First-principles data

At the PBEsol ΔSCF on r2SCAN+rVV10 geometries level, an Ir atom (bonded to 5 C, and to O and 3 Ir of the surface) of intact adsorbed (1,3-cyclohexadiene)(methylcyclopentadienyl)iridium on Ir(111)-(2×2) with 0.25 ML of O in fcc sites (adsorbed at an areal density of 0.98/nm²) (remark: its lab check passed, but had no case like this; partly dissociated, with a bond stretched by over 18%; a bond of the surface opens; less sure for a transition metal in a compound) shows an Ir 4f7/2 binding energy (referenced to the Fermi level, calibrated to one measured line) of 61.07 eV and an Ir 4f7/2 chemical shift referenced to the substrate's own Ir 4f7/2 line of 0.26 eV.